Relaxed structures from a DFT study of interstitial O in InAl3P4 (P-43m)

They can include metastable forms and reference structures, such as a clean host or a free molecule. Learned potentials proposed many of the starting structures, and made any amorphous part.

A periodic cell (Al18In6OP24, charge -2), relaxed in r2SCAN with forces of up to 0.20 eV/Å left:
49
Lattice="-5.5794 -5.5794 5.5794 -5.5794 5.5794 5.5794 -5.5794 0 -11.1589" pbc="T T T"
P -9.607 -1.561 -6.957
P -7.071 1.456 -7.046
In -5.501 0.022 -5.674
In -11.094 -0.067 -5.597
Al -8.376 2.768 -5.572
Al -8.102 -3.047 -5.255
P -9.911 -4.119 -4.127
P -7.013 -1.245 -4.144
P -9.727 1.466 -4.124
Al -11.22 -2.76 -2.772
Al -2.841 -0.044 -2.772
Al -8.377 0.051 -2.774
Al -11.133 2.839 -2.791
Al -5.594 2.766 -2.788
P -9.604 4.202 -1.565
P -4.195 -1.565 -1.548
P -9.684 -1.467 -1.467
P -12.571 1.449 -1.525
P -7.03 1.466 -1.42
P -7.041 -4.117 -1.252
In -5.553 -0.069 -0.055
In -11.164 0.014 0.012
In -0.065 -0.027 -0.029
Al -8.385 2.837 -0.033
Al -8.379 -2.753 0.072
P -12.591 -1.525 1.428
P -1.494 -1.468 1.44
P -9.625 1.444 1.424
P -4.139 1.421 1.447
P -9.708 -4.12 1.472
P -7.01 -1.433 1.504
O -12.655 1.489 1.499
P -7.038 4.109 1.481
Al -13.698 0.318 2.533
Al -11.48 2.532 2.528
Al -5.549 -2.772 2.837
Al -8.345 0.028 2.801
Al -2.827 -0.046 2.817
Al -5.583 2.766 2.794
P -7.071 -4.134 4.1
P -9.708 -1.451 4.122
P -7.005 1.436 4.165
Al -8.407 2.797 5.548
Al -8.382 -2.805 5.58
In -11.143 -0.025 5.639
P -7.067 -1.439 7.019
P -9.704 1.463 7.05
Al -8.36 0.027 8.358
P -9.7 -1.453 9.694

A periodic cell (Al18In6OP24), relaxed in r2SCAN with forces of up to 0.45 eV/Å left:
49
Lattice="-5.5794 -5.5794 5.5794 -5.5794 5.5794 5.5794 -5.5794 0 -11.1589" pbc="T T T"
P -7.001 -1.427 -9.707
P -7.039 1.479 -7.068
Al -8.354 -2.69 -5.662
In -5.564 -0.005 -5.642
Al -8.365 2.798 -5.583
P -10.007 -3.827 -4.4
P -7.02 -1.445 -4.141
P -9.69 1.459 -4.136
O -9.429 -4.848 -3.3
Al -11.31 -2.627 -2.842
Al -8.363 -0.004 -2.805
Al -2.809 -0.004 -2.839
Al -5.553 2.749 -2.809
Al -11.121 2.795 -2.789
P -9.719 -1.46 -1.497
P -4.109 -1.454 -1.473
P -15.28 -1.428 -1.455
P -7.022 1.438 -1.465
P -12.603 1.477 -1.454
P -6.975 -4.127 -1.416
P -9.665 3.992 -1.345
Al -8.382 -2.801 -0.034
In -11.146 0 -0.004
In -5.567 -0.009 -0.021
Al -8.33 2.706 0.071
P -9.705 -4.145 1.409
P -12.562 -1.503 1.447
P -7.066 -1.428 1.416
P -4.132 1.472 1.43
P -9.704 1.418 1.49
P -7.01 4.124 1.456
Al -2.787 0.037 2.747
Al -5.62 -2.745 2.75
Al -8.37 -0.01 2.805
Al -11.151 2.783 2.784
Al -5.566 2.801 2.792
Al -13.78 -0.212 3.004
P -7.115 -4.075 4.033
P -9.723 -1.455 4.111
P -4.151 -1.396 4.064
P -7.036 1.472 4.115
In -5.687 -5.546 5.445
Al -8.404 -2.769 5.554
In -11.113 0.009 5.612
In -5.581 0.034 5.566
Al -8.349 2.815 5.579
P -7.15 -1.335 6.985
P -9.713 1.517 7.044
Al -8.414 0.078 8.382

A periodic cell (Al18In6OP24, charge +2), relaxed in r2SCAN with forces of up to 0.62 eV/Å left:
49
Lattice="-5.5794 -5.5794 5.5794 -5.5794 5.5794 5.5794 -5.5794 0 -11.1589" pbc="T T T"
P -7.054 -1.454 -9.645
P -7.117 1.445 -6.97
Al -8.201 -2.719 -5.794
In -11.157 0.008 -5.553
In -5.565 0.019 -5.587
Al -8.357 2.771 -5.503
P -9.208 -4.377 -4.362
P -7.034 -1.475 -4.137
P -9.686 1.443 -4.113
O -10.482 -3.721 -3.723
Al -8.36 -0.012 -2.793
Al -2.79 -0.021 -2.799
Al -5.499 2.725 -2.772
Al -11.09 2.791 -2.819
Al -11.392 -2.652 -2.645
P -7.045 -4.13 -1.501
P -9.692 -1.482 -1.477
P -4.122 -1.453 -1.456
P -12.512 1.44 -1.534
P -7.02 1.443 -1.468
P -15.2 -1.412 -1.412
P -9.693 4.109 -1.437
Al -8.371 -2.805 -0.007
In -11.103 0 -0.008
In -5.579 0 0.007
Al -8.34 2.768 0.003
P -9.664 -4.159 1.445
P -12.475 -1.548 1.433
P -7.05 -1.452 1.437
P -9.671 1.453 1.454
P -4.129 1.473 1.467
P -7.021 4.127 1.46
Al -5.604 -2.767 2.766
Al -8.348 0.003 2.79
Al -2.833 0.024 2.813
Al -11.13 2.78 2.767
Al -5.597 2.796 2.804
Al -13.757 -0.246 2.855
P -7.064 -4.08 4.118
P -9.684 -1.45 4.117
P -4.158 -1.456 4.119
P -7.025 1.465 4.149
In -5.788 5.448 5.444
Al -8.394 -2.761 5.606
In -11.142 -0.025 5.571
Al -8.381 2.795 5.582
P -7.113 -1.381 7.037
P -9.746 1.489 7.021
Al -8.384 0.086 8.343

A periodic cell (Al18In6OP24, charge +2, atomic moments summing to 1.1 μB), relaxed in r2SCAN with forces of up to 0.64 eV/Å left:
49
Lattice="-5.5794 -5.5794 5.5794 -5.5794 5.5794 5.5794 -5.5794 0 -11.1589" pbc="T T T"
P -7.041 -1.417 -9.673
P -7.122 1.465 -6.954
Al -8.204 -2.65 -5.769
In -5.57 0.046 -5.58
Al -8.402 2.801 -5.519
P -9.318 -4.397 -4.401
P -7.047 -1.446 -4.11
P -9.721 1.461 -4.106
O -10.499 -3.693 -3.641
Al -5.547 -2.763 -2.789
Al -8.383 0.025 -2.779
Al -2.782 0.015 -2.787
Al -11.129 2.829 -2.814
Al -5.53 2.759 -2.76
Al -11.397 -2.595 -2.614
P -7.038 -4.086 -1.467
P -15.23 -1.466 -1.491
P -4.117 -1.421 -1.454
P -12.559 1.445 -1.501
P -7.043 1.473 -1.458
P -9.703 -1.433 -1.443
P -9.711 4.141 -1.444
Al -8.383 -2.774 0.009
In -11.113 0.036 0.022
In -5.588 0.01 -0.001
Al -8.356 2.804 0.011
P -12.533 -1.504 1.438
P -7.057 -1.425 1.449
P -4.137 1.48 1.44
P -9.685 -4.126 1.462
P -9.688 1.49 1.468
P -7.033 4.157 1.451
Al -5.603 -2.748 2.774
Al -8.364 0.028 2.795
Al -2.821 0.056 2.787
Al -5.601 2.795 2.768
Al -13.751 -0.166 2.891
P -7.043 -4.073 4.129
P -9.698 -1.43 4.117
P -4.151 -1.42 4.11
P -7.036 1.487 4.129
In -5.69 5.46 5.418
Al -8.392 -2.753 5.594
In -11.138 0.004 5.581
In -5.592 0.034 5.585
Al -8.373 2.822 5.573
P -7.11 -1.363 7.022
P -9.739 1.523 7.019
Al -8.41 0.078 8.332

A periodic cell (Al18In6OP24, charge -1, atomic moments summing to 0.5 μB), relaxed in r2SCAN with forces of up to 0.51 eV/Å left:
49
Lattice="-5.5794 -5.5794 5.5794 -5.5794 5.5794 5.5794 -5.5794 0 -11.1589" pbc="T T T"
P -9.61 -1.555 -6.956
P -7.075 1.46 -7.045
In -5.502 0.031 -5.686
In -11.098 -0.074 -5.589
Al -8.381 2.77 -5.571
Al -8.101 -3.053 -5.256
P -9.914 -4.118 -4.124
P -7.012 -1.233 -4.141
P -9.734 1.47 -4.126
Al -11.226 -2.756 -2.768
Al -2.831 -0.034 -2.805
Al -8.381 0.066 -2.772
Al -11.14 2.842 -2.8
Al -5.591 2.773 -2.789
P -9.611 4.199 -1.565
P -9.675 -1.458 -1.465
P -4.174 -1.543 -1.534
P -12.579 1.453 -1.533
P -7.028 1.472 -1.426
P -7.043 -4.114 -1.247
In -5.575 -0.061 -0.047
In -11.182 0.023 0.016
In -0.061 -0.031 -0.03
Al -8.373 2.839 -0.038
Al -8.375 -2.745 0.08
P -12.597 -1.524 1.432
P -1.503 -1.465 1.431
P -4.133 1.415 1.445
P -9.604 1.455 1.444
P -9.717 -4.117 1.461
P -7.003 -1.438 1.511
O -12.651 1.488 1.497
P -7.035 4.105 1.475
Al -13.699 0.317 2.535
Al -11.485 2.526 2.526
Al -5.55 -2.792 2.843
Al -8.334 0.012 2.814
Al -2.819 -0.045 2.817
Al -5.578 2.764 2.791
P -7.077 -4.144 4.102
P -9.709 -1.452 4.122
P -6.997 1.433 4.159
Al -8.384 -2.807 5.575
In -11.14 -0.031 5.638
Al -8.398 2.762 5.555
P -7.069 -1.443 7.019
P -9.709 1.455 7.053
Al -8.365 0.017 8.355
P -9.701 -1.456 9.693

A periodic cell (Al18In6OP24, charge +1, atomic moments summing to 0.6 μB), relaxed in r2SCAN with forces of up to 0.54 eV/Å left:
49
Lattice="-5.5794 -5.5794 5.5794 -5.5794 5.5794 5.5794 -5.5794 0 -11.1589" pbc="T T T"
P -7.018 -1.44 -9.675
P -7.043 1.461 -7.043
Al -8.322 -2.66 -5.749
In -5.548 -0.009 -5.615
Al -8.361 2.784 -5.563
P -9.985 -3.75 -4.39
P -7.041 -1.461 -4.145
P -9.697 1.454 -4.133
O -9.338 -4.824 -3.431
Al -11.367 -2.617 -2.789
Al -8.368 -0.003 -2.806
Al -2.798 -0.018 -2.817
Al -5.548 2.737 -2.792
Al -11.116 2.782 -2.782
P -9.718 -1.472 -1.502
P -4.121 -1.453 -1.466
P -7.025 1.43 -1.461
P -12.596 1.457 -1.466
P -6.99 -4.131 -1.431
P -15.257 -1.433 -1.445
P -9.669 4.011 -1.363
Al -8.383 -2.806 -0.03
In -11.142 -0.003 0.005
In -5.574 -0.007 -0.008
Al -8.329 2.717 0.06
P -9.689 -4.146 1.431
P -12.541 -1.523 1.442
P -7.075 -1.435 1.418
P -4.133 1.481 1.434
P -9.7 1.426 1.479
P -7.01 4.126 1.464
Al -5.616 -2.73 2.745
Al -8.369 -0.003 2.802
Al -2.798 0.054 2.752
Al -11.153 2.778 2.777
Al -5.573 2.799 2.796
Al -13.755 -0.238 2.984
P -7.087 -4.053 4.081
P -9.72 -1.451 4.104
P -4.164 -1.374 4.053
P -7.042 1.48 4.119
In -5.726 5.515 5.436
Al -8.418 -2.748 5.572
In -11.122 0 5.605
In -5.592 0.044 5.571
Al -8.367 2.81 5.575
P -7.153 -1.332 6.994
P -9.728 1.521 7.04
Al -8.425 0.087 8.372

A periodic cell (Al18In6OP24, charge +2), relaxed in r2SCAN with forces of up to 0.19 eV/Å left:
49
Lattice="-5.5794 -5.5794 5.5794 -5.5794 5.5794 5.5794 -5.5794 0 -11.1589" pbc="T T T"
P -6.938 1.395 -7.15
Al -8.364 -2.642 -5.705
Al -8.232 2.768 -5.719
In -5.5 -0.005 -5.637
P -9.501 1.392 -4.271
P -9.586 -4.073 -4.216
P -6.96 -1.464 -4.22
O -11.514 4.047 -4.047
Al -11.128 -2.795 -2.905
Al -8.241 -0.015 -2.864
Al -10.606 2.908 -2.94
Al -2.803 -0.018 -2.795
P -12.747 2.072 -2.116
P -9.642 -1.47 -1.588
P -6.984 -4.082 -1.497
P -15.184 -1.439 -1.508
P -4.155 -1.441 -1.473
P -6.984 1.445 -1.489
P -9.473 4.212 -1.435
In -16.552 0.027 -0.057
Al -8.346 -2.797 -0.035
In -5.593 -0.021 0.014
Al -8.257 2.784 -0.013
In -10.866 -0.202 0.132
P -9.668 -4.124 1.422
P -12.588 -1.449 1.388
P -9.654 1.504 1.426
P -7.072 -1.459 1.457
P -4.167 1.457 1.469
P -7.035 4.11 1.487
P -1.942 -1.901 1.856
Al -13.842 0.08 2.728
Al -11.139 2.811 2.748
Al -11.107 -2.8 2.761
Al -5.692 -2.825 2.826
Al -8.357 0.009 2.8
Al -5.575 2.822 2.806
Al -2.964 0.035 2.9
P -9.69 -1.459 4.114
P -7.059 1.501 4.14
P -7.084 -4.216 4.222
P -4.312 -1.416 4.162
In -11.246 -0.077 5.517
Al -8.578 2.657 5.517
Al -8.399 -2.794 5.609
In -5.661 0.068 5.631
P -7.058 -1.437 7.032
P -9.905 1.404 7.002
Al -8.405 0.077 8.229

A periodic cell (Al18In6OP24, charge +2, atomic moments summing to 1.1 μB), relaxed in r2SCAN with forces of up to 0.52 eV/Å left:
49
Lattice="-5.5794 -5.5794 5.5794 -5.5794 5.5794 5.5794 -5.5794 0 -11.1589" pbc="T T T"
P -6.948 1.437 -7.099
Al -8.292 -2.756 -5.661
In -5.508 -0.016 -5.62
In -11.18 0.058 -5.554
Al -8.245 2.798 -5.631
P -9.596 -4.089 -4.152
P -6.981 -1.452 -4.199
P -9.552 1.411 -4.214
P -12.581 -1.469 -4.149
O -11.588 4.035 -4.075
Al -10.83 2.837 -2.874
Al -11.09 -2.774 -2.843
Al -13.871 0.039 -2.845
Al -8.281 -0.026 -2.825
Al -2.805 -0.002 -2.809
P -12.513 1.595 -1.637
P -6.99 -4.09 -1.483
P -15.18 -1.476 -1.516
P -9.657 -1.442 -1.509
P -4.191 -1.434 -1.531
P -6.992 1.464 -1.493
P -9.553 4.168 -1.46
In -16.496 0.049 -0.076
In -11.108 0.065 -0.11
Al -8.361 -2.785 -0.036
In -5.604 -0.014 -0.009
Al -8.296 2.782 -0.018
P -9.672 -4.113 1.427
P -7.042 -1.475 1.447
P -12.539 -1.407 1.382
P -9.661 1.466 1.41
P -4.193 1.505 1.43
P -7.03 4.149 1.462
P -2.065 -1.643 1.613
Al -11.125 -2.774 2.743
Al -8.366 -0.006 2.748
Al -11.154 2.776 2.703
Al -5.66 -2.83 2.809
Al -13.844 0.025 2.75
Al -5.59 2.848 2.781
Al -2.99 0.181 2.916
P -9.664 -1.456 4.106
P -4.188 -1.475 4.123
P -7.029 1.471 4.1
P -7.057 -4.218 4.204
Al -8.602 2.645 5.38
In -11.197 -0.05 5.504
Al -8.369 -2.788 5.587
P -9.765 1.419 7.042

A periodic cell (Al18In6OP24, charge +1, atomic moments summing to 0.6 μB), relaxed in r2SCAN with forces of up to 0.58 eV/Å left:
49
Lattice="-5.5794 -5.5794 5.5794 -5.5794 5.5794 5.5794 -5.5794 0 -11.1589" pbc="T T T"
Al -8.352 -0.029 -8.373
P -7.024 1.445 -7.048
Al -8.389 -2.777 -5.599
In -11.113 -0.031 -5.571
In -5.569 0.014 -5.597
Al -8.351 2.776 -5.597
In -11.135 5.539 -5.596
P -9.693 -4.122 -4.165
P -7.107 -1.384 -4.169
P -12.567 -1.49 -4.125
P -9.7 1.473 -4.133
Al -11.168 2.81 -2.851
Al -11.128 -2.816 -2.791
Al -5.751 -2.674 -2.769
Al -8.393 0.041 -2.796
Al -2.775 -0.035 -2.81
Al -5.527 2.751 -2.786
P -9.73 4.196 -1.563
P -7.029 -4.158 -1.46
P -9.654 -1.47 -1.452
P -4.121 -1.501 -1.495
P -7.012 1.432 -1.465
P -12.643 1.493 -1.513
In -11.285 -0.101 -0.157
Al -8.329 2.918 -0.195
Al -8.34 -2.827 0.021
In -5.565 -0.036 0.007
P -9.963 1.804 1.167
P -9.683 -4.156 1.447
P -6.92 -1.585 1.449
P -7.037 4.085 1.426
P -12.582 -1.471 1.471
P -4.107 1.4 1.462
O -9.171 0.642 1.888
Al -13.937 0.035 2.728
Al -5.512 -2.89 2.791
Al -5.565 2.744 2.764
Al -8.156 -0.273 2.954
P -7.01 -4.182 4.114
P -4.114 -1.479 4.097
P -6.989 1.417 4.133
P -4.108 4.09 4.101
P -9.661 -1.579 4.198
Al -8.364 2.743 5.55
Al -8.317 -2.882 5.623
In -11.118 -0.043 5.554
P -9.662 1.393 7.008
P -7.053 4.111 6.992
Al -8.354 -0.059 8.334

A periodic cell (Al18In6OP24, charge +1, atomic moments summing to 0.6 μB), relaxed in r2SCAN with forces of up to 0.66 eV/Å left:
49
Lattice="-5.5794 -5.5794 5.5794 -5.5794 5.5794 5.5794 -5.5794 0 -11.1589" pbc="T T T"
Al -8.333 0.055 -8.382
P -9.632 -1.374 -7.023
P -7.016 1.479 -7.04
Al -8.346 -2.759 -5.591
In -5.588 -0.013 -5.598
Al -8.374 2.783 -5.587
In -11.028 5.482 -5.46
P -9.671 -4.071 -4.096
P -7.034 -1.459 -4.13
P -12.58 -1.37 -4.051
P -9.707 1.461 -4.13
Al -2.956 -0.262 -2.949
Al -11.147 -2.755 -2.756
Al -13.954 0.043 -2.757
Al -8.378 -0.019 -2.811
Al -11.184 2.777 -2.81
Al -5.583 2.757 -2.792
O -1.891 0.54 -1.825
P -7.076 -4.172 -1.459
P -4.228 -1.578 -1.478
P -7.044 1.414 -1.49
P -9.737 4.1 -1.481
P -9.679 -1.459 -1.439
P -12.623 1.469 -1.442
Al -8.409 2.713 -0.069
Al -8.365 -2.819 0.005
In -11.174 -0.025 -0.014
In -5.58 -0.02 -0.042
P -9.708 -4.15 1.449
P -12.618 -1.476 1.447
P -1.497 -1.455 1.429
P -9.724 1.417 1.437
P -4.134 1.441 1.44
P -7.061 4.015 1.351
P -7.03 -1.472 1.463
Al -5.41 -2.657 2.73
Al -13.957 -0.05 2.792
Al -8.38 -0.013 2.781
Al -11.224 2.706 2.759
Al -5.617 2.765 2.757
P -9.696 -1.477 4.121
P -7.046 1.44 4.106
P -4.139 4.114 4.083
P -6.773 -3.75 4.381
Al -8.391 2.764 5.536
In -11.19 -0.025 5.572
In -5.578 0.031 5.569
Al -8.408 -2.647 5.74
P -9.705 1.433 7.017

A periodic cell (Al18In6OP24), relaxed in r2SCAN with forces of up to 0.39 eV/Å left:
49
Lattice="-5.5794 -5.5794 5.5794 -5.5794 5.5794 5.5794 -5.5794 0 -11.1589" pbc="T T T"
P -7.012 -1.432 -9.649
P -7.029 1.454 -7.017
P -9.687 4.12 -7.011
O -9.11 -1.867 -6.14
In -5.581 -0.026 -5.56
Al -8.361 2.78 -5.556
Al -8.131 -2.989 -5.316
P -12.583 -1.449 -4.12
P -9.699 1.439 -4.119
P -9.661 -4.222 -4.01
P -6.913 -1.471 -3.986
Al -11.13 -2.806 -2.78
Al -13.919 -0.013 -2.752
Al -8.356 -0.021 -2.779
Al -2.777 0.021 -2.759
Al -5.565 2.784 -2.774
Al -11.134 2.779 -2.748
P -9.681 -1.481 -1.455
P -7.052 1.475 -1.452
P -6.993 -4.143 -1.406
P -4.096 -1.408 -1.384
P -12.544 1.393 -1.418
P -9.687 4.091 -1.4
Al -8.37 -2.808 -0.001
In -11.104 -0.054 0.034
In -16.698 0.001 0.03
In -5.602 0.038 -0.002
Al -8.357 2.783 0.046
P -7.08 -1.422 1.422
P -4.15 1.55 1.399
P -9.697 -4.129 1.469
P -12.596 -1.473 1.481
P -9.699 1.457 1.483
P -7.034 4.149 1.48
Al -5.653 -2.778 2.718
Al -2.793 0.129 2.694
Al -8.374 0.026 2.8
Al -5.584 2.829 2.808
Al -13.907 -0.062 2.878
Al -11.078 2.785 2.896
P -4.386 -1.152 3.874
P -9.69 -1.433 4.119
P -7.119 1.564 4.118
P -7.005 -4.111 4.152
Al -8.349 -2.74 5.558
In -11.119 -0.006 5.624
In -5.704 0.137 5.572
Al -8.376 2.85 5.646
P -9.677 1.464 7.083

A periodic cell (Al18In6OP24), relaxed in r2SCAN with forces of up to 0.54 eV/Å left:
49
Lattice="-5.5794 -5.5794 5.5794 -5.5794 5.5794 5.5794 -5.5794 0 -11.1589" pbc="T T T"
P -7.045 1.459 -7.071
P -9.678 -1.417 -7.038
Al -8.383 -2.794 -5.582
In -5.595 0.008 -5.617
Al -8.402 2.765 -5.635
P -9.841 -4.129 -4.269
P -7.04 -1.45 -4.123
P -9.723 1.456 -4.143
Al -11.166 -2.791 -2.82
Al -5.46 -2.633 -2.779
Al -8.382 0.009 -2.805
Al -2.78 0.083 -2.843
Al -11.213 2.754 -2.813
O -7.843 -4.489 -2.15
P -9.701 -1.452 -1.467
P -12.642 1.445 -1.455
P -7.055 1.476 -1.478
P -9.783 4.064 -1.488
P -4.043 -1.335 -1.44
P -6.778 -3.781 -1.186
In -0.106 -0.001 -0.117
In -11.174 0.008 -0.008
In -5.587 0.056 -0.017
Al -8.393 2.803 -0.032
Al -8.352 -2.614 0.128
P -9.724 -4.08 1.414
P -12.651 -1.495 1.379
P -1.467 -1.428 1.447
P -4.133 1.498 1.433
P -7.064 4.152 1.424
P -7.009 -1.316 1.543
P -9.724 1.489 1.452
Al -14.2 -0.148 2.553
Al -11.193 -2.77 2.764
Al -5.558 -2.729 2.798
Al -2.802 0.032 2.758
Al -8.393 0.087 2.834
Al -5.609 2.812 2.761
P -7.066 -4.048 4.059
P -9.732 -1.423 4.101
P -7.045 1.51 4.146
P -4.157 4.131 4.09
Al -8.385 -2.747 5.559
In -11.111 0.014 5.633
In -5.593 0.009 5.559
Al -8.369 2.834 5.591
P -7.049 -1.427 7.023
P -9.684 1.501 7.062
Al -8.383 0.011 8.368

A periodic cell (Al18In6OP24, charge +1, atomic moments summing to 0.6 μB), relaxed in r2SCAN with forces of up to 0.56 eV/Å left:
49
Lattice="-5.5794 -5.5794 5.5794 -5.5794 5.5794 5.5794 -5.5794 0 -11.1589" pbc="T T T"
P -6.998 1.466 -7.072
Al -8.327 -2.794 -5.633
In -11.115 0.007 -5.589
In -5.557 -0.031 -5.635
Al -8.312 2.791 -5.585
P -9.681 -4.127 -4.153
P -7.001 -1.486 -4.186
P -9.575 1.377 -4.154
O -11.788 3.7 -3.64
Al -2.816 0.027 -2.867
Al -11.131 -2.78 -2.828
Al -13.889 0.005 -2.829
Al -8.28 -0.05 -2.813
Al -10.88 2.614 -2.643
P -4.173 -1.424 -1.57
P -7.013 -4.118 -1.496
P -15.238 -1.455 -1.476
P -9.663 -1.466 -1.501
P -12.558 1.421 -1.463
P -7.002 1.455 -1.481
P -9.573 4.114 -1.404
Al -8.355 -2.798 -0.044
In -11.092 -0.032 -0.01
In -5.574 0.001 -0.036
Al -8.277 2.784 0.025
P -1.797 -1.168 1.146
P -9.715 -4.109 1.394
P -7.022 -1.457 1.41
P -12.578 -1.449 1.435
P -9.65 1.447 1.43
P -4.192 1.554 1.393
P -7.003 4.179 1.453
Al -5.54 -2.756 2.722
Al -11.155 2.762 2.712
Al -11.136 -2.788 2.765
Al -13.911 -0.016 2.765
Al -8.333 -0.003 2.757
Al -2.908 0.187 2.78
Al -5.588 2.853 2.778
P -7.083 -4.061 4.043
P -9.684 -1.432 4.081
P -4.085 -1.445 4.068
P -6.986 1.45 4.088
In -5.486 -5.432 5.396
Al -8.464 2.759 5.367
In -11.139 0.015 5.533
Al -8.375 -2.734 5.552
P -7.002 -1.453 6.997
P -9.652 1.478 6.995

A periodic cell (Al18In6OP24, charge +1, atomic moments summing to 0.6 μB), relaxed in r2SCAN with forces of up to 0.73 eV/Å left:
49
Lattice="-5.5794 -5.5794 5.5794 -5.5794 5.5794 5.5794 -5.5794 0 -11.1589" pbc="T T T"
P -7.02 -1.439 -9.671
P -7.049 1.453 -7.027
Al -8.342 -2.638 -5.761
In -5.56 -0.012 -5.593
Al -8.361 2.784 -5.55
P -9.994 -3.743 -4.407
P -7.055 -1.468 -4.14
P -9.699 1.456 -4.12
O -9.243 -4.886 -3.609
Al -11.361 -2.634 -2.767
Al -8.374 -0.007 -2.798
Al -2.791 -0.031 -2.811
Al -5.534 2.718 -2.78
Al -11.124 2.783 -2.775
P -9.723 -1.473 -1.489
P -4.126 -1.456 -1.461
P -7.033 1.432 -1.456
P -12.601 1.459 -1.454
P -7.006 -4.125 -1.436
P -15.253 -1.43 -1.435
P -9.682 4.024 -1.361
In -0.15 -0.049 -0.14
Al -8.385 -2.802 -0.021
In -11.151 -0.003 0.02
In -5.575 -0.003 -0.002
Al -8.334 2.726 0.06
P -9.677 -4.155 1.439
P -7.078 -1.434 1.421
P -4.135 1.491 1.432
P -12.521 -1.55 1.455
P -9.703 1.432 1.484
P -7.005 4.121 1.463
Al -5.614 -2.731 2.743
Al -2.797 0.064 2.743
Al -8.371 -0.001 2.805
Al -11.16 2.781 2.78
Al -5.565 2.805 2.804
Al -13.759 -0.24 2.971
P -4.174 -1.354 4.035
P -7.098 -4.042 4.07
P -9.722 -1.448 4.108
P -7.044 1.485 4.115
Al -8.415 -2.742 5.574
In -11.127 0.006 5.604
In -5.592 0.053 5.572
Al -8.362 2.814 5.576
P -7.139 -1.34 6.999
P -9.721 1.521 7.038
Al -8.421 0.083 8.377

A periodic cell (Al18In6OP24, charge +1, atomic moments summing to 0.6 μB), relaxed in r2SCAN with forces of up to 0.53 eV/Å left:
49
Lattice="-5.5794 -5.5794 5.5794 -5.5794 5.5794 5.5794 -5.5794 0 -11.1589" pbc="T T T"
Al -8.363 0.016 -8.369
P -9.668 -1.421 -7.018
P -7.044 1.444 -7.03
Al -8.372 -2.794 -5.583
In -5.609 -0.05 -5.594
Al -8.399 2.755 -5.581
In -11.044 5.44 -5.439
P -9.694 -4.104 -4.084
P -7.061 -1.491 -4.126
P -9.729 1.432 -4.123
P -12.606 -1.4 -4.038
Al -2.984 -0.285 -2.946
Al -8.403 -0.049 -2.805
Al -11.212 2.745 -2.803
Al -5.603 2.722 -2.782
Al -11.174 -2.79 -2.747
Al -13.977 0.015 -2.746
O -1.962 0.469 -1.732
P -7.096 -4.207 -1.453
P -4.26 -1.615 -1.481
P -7.067 1.384 -1.481
P -9.758 4.064 -1.476
P -9.702 -1.493 -1.435
P -12.643 1.437 -1.43
Al -8.43 2.684 -0.057
Al -8.385 -2.849 0.007
In -11.196 -0.063 -0.007
In -5.598 -0.054 -0.04
P -1.524 -1.489 1.438
P -9.747 1.381 1.442
P -7.081 3.994 1.361
P -9.728 -4.181 1.451
P -12.637 -1.513 1.459
P -7.05 -1.505 1.462
P -4.159 1.408 1.451
Al -5.448 -2.71 2.735
Al -13.978 -0.084 2.799
Al -8.399 -0.048 2.784
Al -11.253 2.67 2.76
Al -5.645 2.731 2.766
P -9.71 -1.514 4.128
P -7.069 1.404 4.114
P -4.165 4.084 4.089
P -6.804 -3.808 4.395
Al -8.415 2.737 5.536
In -11.205 -0.061 5.572
In -5.6 -0.004 5.58
Al -8.427 -2.681 5.757
P -9.726 1.4 7.017

A periodic cell (Al18In6OP24), relaxed in r2SCAN with forces of up to 0.56 eV/Å left:
49
Lattice="-5.5794 -5.5794 5.5794 -5.5794 5.5794 5.5794 -5.5794 0 -11.1589" pbc="T T T"
P -7.138 1.329 -7.076
P -9.7 -1.524 -7.029
Al -8.354 -2.829 -5.59
In -11.13 -0.041 -5.593
In -5.575 -0.011 -5.635
Al -8.366 2.764 -5.63
P -9.719 -4.235 -4.243
P -7.024 -1.464 -4.14
P -9.685 1.442 -4.146
Al -11.358 -3.054 -3.004
Al -5.577 -2.77 -2.774
Al -2.803 -0.013 -2.824
Al -8.251 0.095 -2.818
Al -11.149 2.762 -2.808
O -10.317 -2.272 -1.917
P -7.048 -4.123 -1.477
P -4.113 -1.459 -1.458
P -12.596 1.422 -1.478
P -6.964 1.518 -1.457
P -9.692 4.103 -1.485
P -9.386 -1.192 -1.19
In -5.566 -0.007 -0.022
Al -8.353 2.808 -0.012
Al -8.22 -2.771 0.112
In -11.125 0.092 0.074
P -9.697 -4.125 1.409
P -12.601 -1.462 1.403
P -4.118 1.431 1.422
P -7.02 4.128 1.437
P -6.936 -1.435 1.536
P -9.658 1.518 1.506
Al -11.124 -2.762 2.738
Al -13.959 -0.019 2.748
Al -5.571 2.761 2.748
Al -5.547 -2.844 2.815
Al -2.852 -0.089 2.751
Al -8.332 0.019 2.801
P -7.052 -4.16 4.095
P -9.694 -1.442 4.075
P -6.998 1.451 4.13
P -4.109 4.077 4.061
Al -8.401 -2.809 5.517
In -11.155 -0.007 5.545
In -5.6 5.483 5.489
Al -8.362 2.766 5.566
P -7.075 -1.489 6.949
P -9.691 1.428 7.017
P -7.035 4.084 7.016
Al -8.353 -0.039 8.335
